Q: What does LDA give for RhPt₂Si (C2/m)?
A: The density of states within about 0.2 eV of the Fermi energy is 0.743 states/eV per atom.

Task: estimate the PET-OMat-S (machine-learned potential) result for Cu3SbS4 (P-43m) (-1.2% uniaxial strain along [111]).
Answer: strain-induced change in total energy 0.659 meV atom⁻¹ and stress along the uniaxial loading direction (positive for tension) -0.894 GPa

Q: What does HSE06+D3 give for TiSeHI (Cm)?
A: The highest Γ-point phonon frequency of the simulation cell is 1012 1/cm.

Q: What does HSE give for BaGe₂Si₂ (P-3m1)?
A: The density of states within about 0.2 eV of the Fermi energy is 0.239 states/eV per atom.

Q: What does HSE give for red lead (Pbam)?
A: The calculated smallest valence-to-conduction band gap at the same k-point is 2.575 eV.

Task: estimate the vdW-DF-cx result for YAgSSe (Cmm2) (+0.75% uniaxial strain parallel to [010]).
Answer: strain-induced change in total energy 0.346 meV atom⁻¹ and stress along the uniaxial loading direction (positive for tension) 0.664 GPa

Q: What does HSE06+BSE give for K2TlCl3 (Immm) (+1.5% biaxial strain in the (100) plane, other dimensions held)?
A: The binding energy of the first direct exciton is 1.189 eV, the lowest bright exciton energy is 3.771 eV and the refractive index at 589 nm including excitonic effects is 1.966.

Task: estimate the GGA-PBEsol result for BaSrPb2O6 (Imm2).
Answer: heat of formation -1.8 eV per atom

Task: estimate the GGA-PBEsol result for BaSWO₆ (P3).
Answer: elastic stiffness constant C13 36.84 GPa, elastic stiffness constant C33 51.30 GPa, elastic stiffness constant C44 23.51 GPa, VRH Poisson's ratio 0.393, longitudinal wave velocity of the polycrystalline aggregate 3.384 km/s and polycrystalline shear wave velocity 1.422 km/s

Q: What does BEEF-vdW give for Ba3CaP4As4 (Cm)?
A: The mean atomic volume is 27 Å^3/atom.

In the lab, HfS2 (phase not stated) shows a band gap of 1.96 eV (single crystal, 298 K, indirect, E perpendicular to c, optical transmission).
Task: estimate the PBEsol0 result for HfS2 (Pca21).
Answer: calculated bandgap energy 2.5 eV

Q: What does LDA give for AlGeTe (R-3m)?
A: The mean atomic volume is 27 Å^3/atom.

Q: What does GGA-PBEsol give for Mg₂TeSe (P4/mmm) (1:1 superlattice)?
A: The bulk modulus B is 57 GPa.

Q: What does BLYP+SOC give for Ru₆ZnGaSn₄ (P6/mmm)?
A: The magnetic moment per atom is 0.2 μB per atom.

Q: What does HSE12s give for Ti3C (Cmcm)?
A: The mean atomic volume is 13 Å^3/atom.

Q: What does SG4 give for α-VIr (Cmmm) (+2.4% uniaxial strain parallel to [010])?
A: The density of states within about 0.2 eV of the Fermi energy is 0.743 states/eV per atom, the average Fermi velocity is 2.492 10⁵ m/s, the strain-induced change in total energy is 6.217 meV atom⁻¹ and the stress along the uniaxial loading direction (positive for tension) is 6.218 GPa.